{"formula": "Ta", "sg": "Fm-3m", "xc": "LDA", "density of states N(E) averaged over approximately EF ± 0.2 eV [states/eV per atom]": 1.220, "Fermi-surface average of vF [10⁵ m/s]": 5.739}
{"formula": "δ-Ni₂Al₃", "xc": "GGA-PBE", "density of states N(E) averaged over approximately EF ± 0.2 eV [states/eV per atom]": 0.278}
{"formula": "IrRhCo₂", "sg": "P3m1, #156", "xc": "GGA-PBE", "remark": "doubtful: the average over energy may be far from the value at the Fermi level itself, and can even change the other way", "density of states N(E) averaged over approximately EF ± 0.2 eV [states/eV per atom]": 1.053}
{"formula": "Y₂Zr₃Al₃", "sg": "Amm2, #38", "case": "+2% biaxial (010) strain at constant perpendicular cell length", "xc": "GGA-PBE", "density of states N(E) averaged over approximately EF ± 0.2 eV [states/eV per atom]": 0.895, "E(ε) − E(0) [meV/atom]": 7.458, "mean in-plane stress σ∥ (positive = tensile) [GPa]": 2.569}
{"formula": "α-Zr", "sg": "P63/mmc", "xc": "RPBE", "density of states N(E) averaged over approximately EF ± 0.2 eV [states/eV per atom]": 1.012, "Fermi-surface average of vF [10⁵ m/s]": 3.311}
{"formula": "CdSc₂PbO₆", "sg": "P-6m2, #187", "xc": "LDA", "density of states N(E) averaged over approximately EF ± 0.2 eV [states/eV per atom]": 0.107}
{"formula": "NbMo₂S₃Se₃", "case": "2D sheet, biaxial strain ε∥ = +1%", "xc": "GGA-PBE", "density of states N(E) averaged over approximately EF ± 0.2 eV [states/eV per atom]": 0.368, "E(ε) − E(0) [meV/atom]": 2.239, "mean in-plane stress (σxx + σyy)/2 (negative in compression) [N/m]": 1.286}
{"formula": "TlTaSe₄", "sg": "P-6m2, #187", "xc": "r²SCAN+rVV10", "density of states N(E) averaged over approximately EF ± 0.2 eV [states/eV per atom]": 0.801}
{"formula": "hexagonal Ag2O", "sg": "P-3m1", "xc": "GGA-PBE", "density of states N(E) averaged over approximately EF ± 0.2 eV [states/eV per atom]": 0.660, "Fermi-surface average of vF [10⁵ m/s]": 3.537, "isotropically averaged Drude plasma energy [eV]": 4.493, "basal-plane Drude plasma energy ħω_p [eV]": 4.461, "Drude plasma frequency for light polarized along c [eV]": 4.556, "ρ × λ (directional average) [10⁻¹⁶ Ω m²]": 11.07}
{"formula": "barium cuprate", "sg": "Cmcm, #63", "xc": "LDA", "density of states N(E) averaged over approximately EF ± 0.2 eV [states/eV per atom]": 0.169}
{"formula": "RuIrCo₂", "sg": "P4/mmm, #123", "xc": "GGA-PBE", "density of states N(E) averaged over approximately EF ± 0.2 eV [states/eV per atom]": 1.242, "Fermi-surface average of vF [10⁵ m/s]": 4.064, "spin polarisation in the vicinity of the Fermi level [%]": -0.35, "largest local magnetic moment (spin contribution) [Bohr magnetons]": 0.772}
{"formula": "elemental selenium", "sg": "C2/m, #12", "xc": "r²SCAN+D4", "remark": "doubtful: the k-mesh, or the interpolation on it, may be too coarse", "density of states N(E) averaged over approximately EF ± 0.2 eV [states/eV per atom]": 0.112}